Compound  Symmetry  System  Theory  Remark  Result
tetragonal niobium arsenide  No. 109  self-supporting film (orientation (001), thickness 0.59 nm), thickness: 4 atomic layers, termination: asymmetric (Nb on top), top-side adsorbate: ordered N at 8.3 atoms/nm², temperature: 300 K, transport axis: in-plane <100> with the lower conductance  RPBE on rescaled r2SCAN geometries  not checked against measurements  ballistic conductance per unit width at E − EF = -0.2 eV 5.12 G₀/nm; ballistic conductance per unit width at E − EF = -0.1 eV 5.88 G₀/nm; ballistic conductance per unit width at E − EF = +0.1 eV 3.85 G₀/nm; ballistic conductance per unit width at E − EF = +0.2 eV 3.19 G₀/nm
solid In(C14H26N3)(Me)2 (C14H26N3 has SMILES CC(C)(C)NCc1ccc(CNC(C)(C)C)[n-]1)  -  molecular crystal, space group P-1, Z = 2 in the primitive cell, hypothetical structure based on the Al analogue  PBE0-D4//rev-vdW-DF2  the same calculation in rev-vdW-DF2 missed its lab check on differences between like compounds; the real compound may be bridged, and far less volatile  magnitude of the static lattice energy (vibrations neglected) 131.1 kJ/mol; sublimation enthalpy at 298 K, estimated as the static lattice energy magnitude minus 2RT 126.1 kJ/mol; change in D4 dispersion energy on sublimation (static, gas minus crystal) 125.6 kJ/mol